First-principles data

Ir3 supported on trimethylsilylated α-cristobalite SiO2(101) with OSiMe3 and OH surface densities of 2.4 and 2.4 nm⁻², respectively, most favorable lying-down configuration by r2SCAN+rVV10 (remark: may include a change of the surface itself; an atom lies within the surface) => shortest Ir-Ir distance in the cluster 2.29 Å, d_min to surface H 1.81 Å, Bader charge transfer from the cluster to the support (positive when the cluster loses electrons) -0.02 e, net spin magnetisation of the cluster by Hirshfeld partitioning 2.8 μB, adhesion energy of the cluster to the support, without cluster relaxation energy (positive = attractive) 3.11 eV
6-atom iridium cluster supported on β-Si3N4(10-10) bearing 4.5 NH2 and 4.5 NH per square nanometre, energetically best mounded or standing shape by r2SCAN+rVV10 (remark: may include a change of the surface itself; an atom lies within the surface) => shortest Ir-Ir distance in the cluster 2.33 Å, d_min to surface N 2.16 Å, Bader charge transfer from the cluster to the support (positive when the cluster loses electrons) -0.61 e, net spin magnetisation of the cluster by Hirshfeld partitioning 2.0 μB, adhesion energy of the cluster to the support, without cluster relaxation energy (positive = attractive) 6.36 eV
a 4-atom Ir cluster on bare α-MoO3(010), lowest heaped or upright form by r2SCAN+rVV10 (remark: an atom lies within the surface) => shortest Ir-Ir distance in the cluster 2.40 Å, d_min to surface O 1.97 Å, Bader charge transfer from the cluster to the support (positive when the cluster loses electrons) 1.87 e, net spin magnetisation of the cluster by Hirshfeld partitioning 1.8 μB, adhesion energy of the cluster to the support, without cluster relaxation energy (positive = attractive) 7.16 eV
Ir_2 supported on the 0.25 ML (2×2) phase of hcp-bound O on Ru(0001), most stable isomer identified, with any surface reaction by r2SCAN+rVV10 (remark: it reacts with the surface, and a lower structure may well be missing; the slab's magnetism may be an artefact) => shortest Ir-Ir distance in the cluster 2.45 Å, d_min to surface O 1.92 Å, Bader charge transfer from the cluster to the support (positive when the cluster loses electrons) 0.34 e, net spin magnetisation of the cluster by Hirshfeld partitioning 0.0 μB, adhesion energy of the cluster to the support, without cluster relaxation energy (positive = attractive) 8.07 eV
4-atom iridium nucleus on the clean MgO(100) surface, most favorable lying-down configuration by r2SCAN+rVV10 (remark: the flat form isn't level) => shortest Ir-Ir distance in the cluster 2.38 Å, d_min to surface O 2.06 Å, Bader charge transfer from the cluster to the support (positive when the cluster loses electrons) -0.57 e, net spin magnetisation of the cluster by Hirshfeld partitioning 0.0 μB, adhesion energy of the cluster to the support, without cluster relaxation energy (positive = attractive) 3.98 eV
4-atom iridium nucleus on the clean TaC(100) surface, most favorable lying-down configuration by r2SCAN+rVV10 => shortest Ir-Ir distance in the cluster 2.66 Å, d_min to surface C 1.90 Å, Bader charge transfer from the cluster to the support (positive when the cluster loses electrons) -1.98 e, net spin magnetisation of the cluster by Hirshfeld partitioning 0.0 μB, adhesion energy of the cluster to the support, without cluster relaxation energy (positive = attractive) 17.79 eV
Ir_n cluster (n = 6) adsorbed on a 1T-phase PtSe2 monolayer, energetically best mounded or standing shape by r2SCAN+rVV10 => shortest Ir-Ir distance in the cluster 2.44 Å, d_min to surface Se 2.36 Å, Bader charge transfer from the cluster to the support (positive when the cluster loses electrons) 0.19 e, net spin magnetisation of the cluster by Hirshfeld partitioning 0.8 μB, adhesion energy of the cluster to the support, without cluster relaxation energy (positive = attractive) 8.09 eV
Ir 3-mer on monolayer hexagonal BN, energetically best mounded or standing shape by r2SCAN+rVV10 => shortest Ir-Ir distance in the cluster 2.34 Å, d_min to surface N 2.16 Å, Bader charge transfer from the cluster to the support (positive when the cluster loses electrons) 0.02 e, net spin magnetisation of the cluster by Hirshfeld partitioning 2.9 μB, adhesion energy of the cluster to the support, without cluster relaxation energy (positive = attractive) 2.13 eV
a 4-atom Ir cluster on bare RuAl(110), lowest heaped or upright form by DFT (PBEsol) => shortest Ir-Ir distance in the cluster 2.39 Å, d_min to surface Ru 2.35 Å, Bader charge transfer from the cluster to the support (positive when the cluster loses electrons) -2.07 e, net spin magnetisation of the cluster by Hirshfeld partitioning 0.0 μB, adhesion energy of the cluster to the support, without cluster relaxation energy (positive = attractive) 14.94 eV
a 3-atom Ir cluster on Cu(100), lowest heaped or upright form by r2SCAN+rVV10 => shortest Ir-Ir distance in the cluster 2.35 Å, d_min to surface Cu 2.42 Å, Bader charge transfer from the cluster to the support (positive when the cluster loses electrons) -0.66 e, net spin magnetisation of the cluster by Hirshfeld partitioning 1.6 μB, adhesion energy of the cluster to the support, without cluster relaxation energy (positive = attractive) 8.07 eV
Ir cluster with 2 atoms on Ir(111), energetically best mounded or standing shape by r2SCAN+rVV10 => shortest Ir-Ir distance in the cluster 2.25 Å, d_min to surface Ir 2.45 Å, Bader charge transfer from the cluster to the support (positive when the cluster loses electrons) -0.02 e, net spin magnetisation of the cluster by Hirshfeld partitioning 1.7 μB, adhesion energy of the cluster to the support, without cluster relaxation energy (positive = attractive) 5.27 eV
4-atom Ir cluster on TiN(111) capped by 1 ML O occupying the N sites of the following layer, most favorable lying-down configuration by r2SCAN+rVV10 (remark: an idealized termination; the flat form isn't level) => shortest Ir-Ir distance in the cluster 2.37 Å, d_min to surface O 2.04 Å, Bader charge transfer from the cluster to the support (positive when the cluster loses electrons) 0.76 e, net spin magnetisation of the cluster by Hirshfeld partitioning 2.3 μB, adhesion energy of the cluster to the support, without cluster relaxation energy (positive = attractive) 3.49 eV
4-atom iridium nucleus on the clean ZrN(100) surface, energetically best mounded or standing shape by r2SCAN+rVV10 => shortest Ir-Ir distance in the cluster 2.44 Å, d_min to surface N 1.99 Å, Bader charge transfer from the cluster to the support (positive when the cluster loses electrons) -2.34 e, net spin magnetisation of the cluster by Hirshfeld partitioning 0.0 μB, adhesion energy of the cluster to the support, without cluster relaxation energy (positive = attractive) 14.60 eV
Ir2 cluster adsorbed on monolayer MoTe2, most favorable lying-down configuration by r2SCAN+rVV10 => shortest Ir-Ir distance in the cluster 2.50 Å, d_min to surface Te 2.48 Å, Bader charge transfer from the cluster to the support (positive when the cluster loses electrons) -0.73 e, net spin magnetisation of the cluster by Hirshfeld partitioning 0.1 μB, adhesion energy of the cluster to the support, without cluster relaxation energy (positive = attractive) 3.75 eV